Computed values

We ran HSE06 with spin–orbit coupling on electron carriers in AuSnAs (space group C2, no. 5) and found that its Seebeck coefficient (1e+18 cm⁻³ doping, 900 K) is -38 μV K⁻¹, its Seebeck coefficient (1e+19 cm⁻³ doping, 900 K) is -91 μV K⁻¹, its Seebeck coefficient (1e+20 cm⁻³ doping, 900 K) is -231 μV K⁻¹ and its Seebeck coefficient (1e+21 cm⁻³ doping, 900 K) is -106 μV K⁻¹.
When holes in MgPdF6 (space group R-3) is calculated with r2SCAN with spin–orbit coupling (remark: The holes are so heavy that they may hop rather than move in bands, which the calculation assumes), the Seebeck coefficient (1e+18 cm⁻³ doping, 900 K) is 872 μV K⁻¹, the Seebeck coefficient (1e+19 cm⁻³ doping, 900 K) is 674 μV K⁻¹, the Seebeck coefficient (1e+20 cm⁻³ doping, 900 K) is 476 μV K⁻¹ and the Seebeck coefficient (1e+21 cm⁻³ doping, 900 K) is 277 μV K⁻¹.
When valence-band holes in β-lead(II) oxide (space group Pbcm, no. 57) is calculated with r2SCAN with spin–orbit coupling, the Seebeck coefficient (1e+18 cm⁻³ doping, 900 K) is 858 μV K⁻¹, the Seebeck coefficient (1e+19 cm⁻³ doping, 900 K) is 660 μV K⁻¹, the Seebeck coefficient (1e+20 cm⁻³ doping, 900 K) is 462 μV K⁻¹ and the Seebeck coefficient (1e+21 cm⁻³ doping, 900 K) is 264 μV K⁻¹.
We ran r2SCAN with spin–orbit coupling on electron carriers in Sr2Zn3O5 (space group Immm, no. 71) (remark: The undoped crystal's own electrons and holes change the coefficient by 10 μV/K or more up to 10¹⁸ per cm³ at 900 K, and the second set's often at heavier doping and lower temperature too. Those values hang on the gap, and on giving electrons and holes the same relaxation time. r2SCAN usually makes a gap too narrow. HSE06 gives these bands a gap of 2.01 eV) and found that its Seebeck coefficient (1e+18 cm⁻³ doping, 900 K) is -476 μV K⁻¹, its Seebeck coefficient (1e+19 cm⁻³ doping, 900 K) is -303 μV K⁻¹ and its Seebeck coefficient (1e+20 cm⁻³ doping, 900 K) is -132 μV K⁻¹.
We ran r2SCAN with spin–orbit coupling on holes in Sr6Si2NF (space group Fm-3m) (remark: The undoped crystal's own electrons and holes change the coefficient by 10 μV/K or more up to 10¹⁹ per cm³ at 600 K and up to 10¹⁹ at 900 K, and the second set's often at heavier doping and lower temperature too. Those values hang on the gap, and on giving electrons and holes the same relaxation time. r2SCAN usually makes a gap too narrow. HSE06 gives these bands a gap of 0.38 eV) and found that its Seebeck coefficient (1e+18 cm⁻³ doping, 900 K) is 70 μV K⁻¹, its Seebeck coefficient (1e+19 cm⁻³ doping, 900 K) is 158 μV K⁻¹, its Seebeck coefficient (1e+20 cm⁻³ doping, 900 K) is 159 μV K⁻¹ and its Seebeck coefficient (1e+21 cm⁻³ doping, 900 K) is 62 μV K⁻¹.
We ran HSE06 with spin–orbit coupling on electron carriers in LaYO2(O2) (space group Cm, no. 8) and found that its Seebeck coefficient (1e+18 cm⁻³ doping, 900 K) is -797 μV K⁻¹, its Seebeck coefficient (1e+19 cm⁻³ doping, 900 K) is -599 μV K⁻¹, its Seebeck coefficient (1e+20 cm⁻³ doping, 900 K) is -402 μV K⁻¹ and its Seebeck coefficient (1e+21 cm⁻³ doping, 900 K) is -212 μV K⁻¹.
When valence-band holes in InSiSe3 (space group P-31m, no. 162) is calculated with HSE06 with spin–orbit coupling, the Seebeck coefficient (1e+18 cm⁻³ doping, 900 K) is 744 μV K⁻¹, the Seebeck coefficient (1e+19 cm⁻³ doping, 900 K) is 546 μV K⁻¹, the Seebeck coefficient (1e+20 cm⁻³ doping, 900 K) is 348 μV K⁻¹ and the Seebeck coefficient (1e+21 cm⁻³ doping, 900 K) is 158 μV K⁻¹.
We ran r2SCAN with spin–orbit coupling on valence-band holes in CaSiTeO6 (space group P312, no. 149) (remark: The holes are so heavy that they may hop rather than move in bands, which the calculation assumes) and found that its Seebeck coefficient (1e+18 cm⁻³ doping, 900 K) is 913 μV K⁻¹, its Seebeck coefficient (1e+19 cm⁻³ doping, 900 K) is 714 μV K⁻¹, its Seebeck coefficient (1e+20 cm⁻³ doping, 900 K) is 516 μV K⁻¹ and its Seebeck coefficient (1e+21 cm⁻³ doping, 900 K) is 318 μV K⁻¹.
We ran r2SCAN with spin–orbit coupling on electrons in GaVO4 (space group Cmcm) and found that its Seebeck coefficient (1e+18 cm⁻³ doping, 900 K) is -892 μV K⁻¹, its Seebeck coefficient (1e+19 cm⁻³ doping, 900 K) is -693 μV K⁻¹, its Seebeck coefficient (1e+20 cm⁻³ doping, 900 K) is -495 μV K⁻¹ and its Seebeck coefficient (1e+21 cm⁻³ doping, 900 K) is -295 μV K⁻¹.
When electron carriers in β-selenium dioxide (space group Pmc21, no. 26) is calculated with r2SCAN with spin–orbit coupling, the Seebeck coefficient (1e+18 cm⁻³ doping, 900 K) is -788 μV K⁻¹, the Seebeck coefficient (1e+19 cm⁻³ doping, 900 K) is -590 μV K⁻¹, the Seebeck coefficient (1e+20 cm⁻³ doping, 900 K) is -393 μV K⁻¹ and the Seebeck coefficient (1e+21 cm⁻³ doping, 900 K) is -205 μV K⁻¹.
We ran r2SCAN with spin–orbit coupling on electron carriers in Sr3CaHf4O12 (space group Pm, no. 6) and found that its Seebeck coefficient (1e+18 cm⁻³ doping, 900 K) is -672 μV K⁻¹, its Seebeck coefficient (1e+19 cm⁻³ doping, 900 K) is -475 μV K⁻¹, its Seebeck coefficient (1e+20 cm⁻³ doping, 900 K) is -285 μV K⁻¹ and its Seebeck coefficient (1e+21 cm⁻³ doping, 900 K) is -133 μV K⁻¹.
We ran HSE06 with spin–orbit coupling on valence-band holes in Sr6CaZr(BO3)6 (space group R-3, no. 148) (remark: The holes are so heavy that they may hop rather than move in bands, which the calculation assumes) and found that its Seebeck coefficient (1e+18 cm⁻³ doping, 900 K) is 849 μV K⁻¹, its Seebeck coefficient (1e+19 cm⁻³ doping, 900 K) is 650 μV K⁻¹, its Seebeck coefficient (1e+20 cm⁻³ doping, 900 K) is 452 μV K⁻¹ and its Seebeck coefficient (1e+21 cm⁻³ doping, 900 K) is 254 μV K⁻¹.
When electron carriers in TiFeRhAl (space group F-43m, no. 216) is calculated with r2SCAN with spin–orbit coupling (remark: The undoped crystal's own electrons and holes change the coefficient by 10 μV/K or more up to 10¹⁸ per cm³ at 300 K, up to 10¹⁹ at 600 K and up to 10²⁰ at 900 K, and the second set's often at heavier doping and lower temperature too. Those values, of which some even have their sign reversed, hang on the gap, and on giving electrons and holes the same relaxation time. HSE06 gives these bands a gap of 1.28 eV), the Seebeck coefficient (1e+18 cm⁻³ doping, 900 K) is 51 μV K⁻¹, the Seebeck coefficient (1e+19 cm⁻³ doping, 900 K) is 21 μV K⁻¹, the Seebeck coefficient (1e+20 cm⁻³ doping, 900 K) is -222 μV K⁻¹ and the Seebeck coefficient (1e+21 cm⁻³ doping, 900 K) is -209 μV K⁻¹.
We ran r2SCAN with spin–orbit coupling on electrons in MgCdSe2 (space group Cm) and found that its Seebeck coefficient (1e+18 cm⁻³ doping, 900 K) is -415 μV K⁻¹, its Seebeck coefficient (1e+19 cm⁻³ doping, 900 K) is -225 μV K⁻¹ and its Seebeck coefficient (1e+20 cm⁻³ doping, 900 K) is -80 μV K⁻¹.
When holes in orthorhombic OsB2 (space group Pmmn) is calculated with r2SCAN with spin–orbit coupling (remark: The undoped crystal's own electrons and holes change the coefficient by 10 μV/K or more up to 10²¹ per cm³ at 300 K, up to 10²¹ at 600 K and up to 10²¹ at 900 K, and the second set's often at heavier doping and lower temperature too. Those values, of which some even have their sign reversed, hang on the overlap, and on giving electrons and holes the same relaxation time. r2SCAN can close a real gap. HSE06 gives these bands no gap), the Seebeck coefficient (1e+18 cm⁻³ doping, 900 K) is -6 μV K⁻¹, the Seebeck coefficient (1e+19 cm⁻³ doping, 900 K) is -6 μV K⁻¹, the Seebeck coefficient (1e+20 cm⁻³ doping, 900 K) is -6 μV K⁻¹ and the Seebeck coefficient (1e+21 cm⁻³ doping, 900 K) is -4 μV K⁻¹.
We ran r2SCAN with spin–orbit coupling on electron carriers in Sc6WO12 (space group R-3, no. 148) (remark: The electrons are so heavy that they may hop rather than move in bands, which the calculation assumes) and found that its Seebeck coefficient (1e+18 cm⁻³ doping, 900 K) is -814 μV K⁻¹, its Seebeck coefficient (1e+19 cm⁻³ doping, 900 K) is -616 μV K⁻¹, its Seebeck coefficient (1e+20 cm⁻³ doping, 900 K) is -417 μV K⁻¹ and its Seebeck coefficient (1e+21 cm⁻³ doping, 900 K) is -216 μV K⁻¹.
We ran HSE06 with spin–orbit coupling on holes in Ba5SrS6 (space group C2/m) and found that its Seebeck coefficient (1e+18 cm⁻³ doping, 900 K) is 784 μV K⁻¹, its Seebeck coefficient (1e+19 cm⁻³ doping, 900 K) is 585 μV K⁻¹, its Seebeck coefficient (1e+20 cm⁻³ doping, 900 K) is 388 μV K⁻¹ and its Seebeck coefficient (1e+21 cm⁻³ doping, 900 K) is 201 μV K⁻¹.
When electron carriers in Ba3(BO3)As (space group P63/mmc, no. 194) is calculated with HSE06 with spin–orbit coupling, the Seebeck coefficient (1e+18 cm⁻³ doping, 900 K) is -747 μV K⁻¹, the Seebeck coefficient (1e+19 cm⁻³ doping, 900 K) is -548 μV K⁻¹, the Seebeck coefficient (1e+20 cm⁻³ doping, 900 K) is -352 μV K⁻¹ and the Seebeck coefficient (1e+21 cm⁻³ doping, 900 K) is -171 μV K⁻¹.
When valence-band holes in Zn(NO3)2·2H2O (space group P21/c, no. 14) is calculated with HSE06 with spin–orbit coupling, the Seebeck coefficient (1e+18 cm⁻³ doping, 900 K) is 781 μV K⁻¹, the Seebeck coefficient (1e+19 cm⁻³ doping, 900 K) is 582 μV K⁻¹, the Seebeck coefficient (1e+20 cm⁻³ doping, 900 K) is 384 μV K⁻¹ and the Seebeck coefficient (1e+21 cm⁻³ doping, 900 K) is 189 μV K⁻¹.
When electron carriers in LiGaW2O8 (space group P2/c, no. 13) is calculated with HSE06 with spin–orbit coupling, the Seebeck coefficient (1e+18 cm⁻³ doping, 900 K) is -805 μV K⁻¹, the Seebeck coefficient (1e+19 cm⁻³ doping, 900 K) is -607 μV K⁻¹, the Seebeck coefficient (1e+20 cm⁻³ doping, 900 K) is -409 μV K⁻¹ and the Seebeck coefficient (1e+21 cm⁻³ doping, 900 K) is -211 μV K⁻¹.
When electron carriers in Ag6MgF8 (space group R-3, no. 148) is calculated with r2SCAN with spin–orbit coupling (remark: The undoped crystal's own electrons and holes change the coefficient by 10 μV/K or more up to 10¹⁸ per cm³ at 900 K, and the second set's often at heavier doping and lower temperature too. Those values hang on the gap, and on giving electrons and holes the same relaxation time. r2SCAN usually makes a gap too narrow. HSE06 gives these bands a gap of 2.28 eV), the Seebeck coefficient (1e+18 cm⁻³ doping, 900 K) is -486 μV K⁻¹, the Seebeck coefficient (1e+19 cm⁻³ doping, 900 K) is -353 μV K⁻¹ and the Seebeck coefficient (1e+20 cm⁻³ doping, 900 K) is -170 μV K⁻¹.
We ran HSE06 with spin–orbit coupling on valence-band holes in Ba2Cu2ZrS5 (space group C2/m, no. 12) and found that its Seebeck coefficient (1e+18 cm⁻³ doping, 900 K) is 501 μV K⁻¹, its Seebeck coefficient (1e+19 cm⁻³ doping, 900 K) is 494 μV K⁻¹, its Seebeck coefficient (1e+20 cm⁻³ doping, 900 K) is 304 μV K⁻¹ and its Seebeck coefficient (1e+21 cm⁻³ doping, 900 K) is 135 μV K⁻¹.
When electron carriers in YScWO6 (space group P-31c, no. 163) is calculated with r2SCAN with spin–orbit coupling, the Seebeck coefficient (1e+18 cm⁻³ doping, 900 K) is -825 μV K⁻¹, the Seebeck coefficient (1e+19 cm⁻³ doping, 900 K) is -627 μV K⁻¹, the Seebeck coefficient (1e+20 cm⁻³ doping, 900 K) is -429 μV K⁻¹ and the Seebeck coefficient (1e+21 cm⁻³ doping, 900 K) is -231 μV K⁻¹.
When holes in Bi2OF4 (space group C2/c) is calculated with HSE06 with spin–orbit coupling, the Seebeck coefficient (1e+18 cm⁻³ doping, 900 K) is 812 μV K⁻¹, the Seebeck coefficient (1e+19 cm⁻³ doping, 900 K) is 614 μV K⁻¹, the Seebeck coefficient (1e+20 cm⁻³ doping, 900 K) is 416 μV K⁻¹ and the Seebeck coefficient (1e+21 cm⁻³ doping, 900 K) is 219 μV K⁻¹.
When electron carriers in NbFeP (space group Pnma, no. 62) is calculated with r2SCAN with spin–orbit coupling (remark: The undoped crystal's own electrons and holes change the coefficient by 10 μV/K or more up to 10²¹ per cm³ at 300 K, up to 10²¹ at 600 K and up to 10²¹ at 900 K, and the second set's often at heavier doping and lower temperature too. Those values, of which some even have their sign reversed, hang on the overlap, and on giving electrons and holes the same relaxation time. r2SCAN can close a real gap), the Seebeck coefficient (1e+18 cm⁻³ doping, 900 K) is 1 μV K⁻¹, the Seebeck coefficient (1e+19 cm⁻³ doping, 900 K) is 1 μV K⁻¹, the Seebeck coefficient (1e+20 cm⁻³ doping, 900 K) is 1 μV K⁻¹ and the Seebeck coefficient (1e+21 cm⁻³ doping, 900 K) is -2 μV K⁻¹.
When electron carriers in Ca(N3)2 (calcium azide) (space group Fddd, no. 70) is calculated with r2SCAN with spin–orbit coupling, the Seebeck coefficient (1e+18 cm⁻³ doping, 900 K) is -667 μV K⁻¹, the Seebeck coefficient (1e+19 cm⁻³ doping, 900 K) is -469 μV K⁻¹, the Seebeck coefficient (1e+20 cm⁻³ doping, 900 K) is -278 μV K⁻¹ and the Seebeck coefficient (1e+21 cm⁻³ doping, 900 K) is -126 μV K⁻¹.
We ran r2SCAN with spin–orbit coupling on valence-band holes in Sr2BiGaO6 (space group I4/m, no. 87) (remark: The undoped crystal's own electrons and holes change the coefficient by 10 μV/K or more up to 10¹⁹ per cm³ at 900 K, and the second set's often at heavier doping and lower temperature too. Those values hang on the gap, and on giving electrons and holes the same relaxation time. r2SCAN usually makes a gap too narrow. HSE06 gives these bands a gap of 1.80 eV) and found that its Seebeck coefficient (1e+18 cm⁻³ doping, 900 K) is 109 μV K⁻¹, its Seebeck coefficient (1e+19 cm⁻³ doping, 900 K) is 629 μV K⁻¹, its Seebeck coefficient (1e+20 cm⁻³ doping, 900 K) is 448 μV K⁻¹ and its Seebeck coefficient (1e+21 cm⁻³ doping, 900 K) is 251 μV K⁻¹.
When valence-band holes in OsSbSe (space group P21/c, no. 14) is calculated with r2SCAN with spin–orbit coupling (remark: The undoped crystal's own electrons and holes change the coefficient by 10 μV/K or more up to 10¹⁸ per cm³ at 900 K, and the second set's often at heavier doping and lower temperature too. Those values hang on the gap, and on giving electrons and holes the same relaxation time. r2SCAN usually makes a gap too narrow. HSE06 gives these bands a gap of 1.63 eV), the Seebeck coefficient (1e+18 cm⁻³ doping, 900 K) is 464 μV K⁻¹, the Seebeck coefficient (1e+19 cm⁻³ doping, 900 K) is 570 μV K⁻¹, the Seebeck coefficient (1e+20 cm⁻³ doping, 900 K) is 379 μV K⁻¹ and the Seebeck coefficient (1e+21 cm⁻³ doping, 900 K) is 183 μV K⁻¹.
When electron carriers in alpha-Bi2O2(SeO3) is calculated with HSE06 with spin–orbit coupling, the Seebeck coefficient (1e+18 cm⁻³ doping, 900 K) is -679 μV K⁻¹, the Seebeck coefficient (1e+19 cm⁻³ doping, 900 K) is -480 μV K⁻¹, the Seebeck coefficient (1e+20 cm⁻³ doping, 900 K) is -284 μV K⁻¹ and the Seebeck coefficient (1e+21 cm⁻³ doping, 900 K) is -97 μV K⁻¹.
We ran HSE06 with spin–orbit coupling on electron carriers in Ba3Bi2O8 (space group R-3m, no. 166) and found that its Seebeck coefficient (1e+18 cm⁻³ doping, 900 K) is -520 μV K⁻¹, its Seebeck coefficient (1e+19 cm⁻³ doping, 900 K) is -324 μV K⁻¹ and its Seebeck coefficient (1e+20 cm⁻³ doping, 900 K) is -147 μV K⁻¹.
When electron carriers in Ag3GeF7 (space group Cm, no. 8) is calculated with r2SCAN with spin–orbit coupling, the Seebeck coefficient (1e+18 cm⁻³ doping, 900 K) is -561 μV K⁻¹, the Seebeck coefficient (1e+19 cm⁻³ doping, 900 K) is -371 μV K⁻¹ and the Seebeck coefficient (1e+20 cm⁻³ doping, 900 K) is -184 μV K⁻¹.
When electron carriers in Rb2AgAsS4 (space group P-1, no. 2) is calculated with HSE06 with spin–orbit coupling, the Seebeck coefficient (1e+18 cm⁻³ doping, 900 K) is -629 μV K⁻¹, the Seebeck coefficient (1e+19 cm⁻³ doping, 900 K) is -432 μV K⁻¹, the Seebeck coefficient (1e+20 cm⁻³ doping, 900 K) is -247 μV K⁻¹ and the Seebeck coefficient (1e+21 cm⁻³ doping, 900 K) is -104 μV K⁻¹.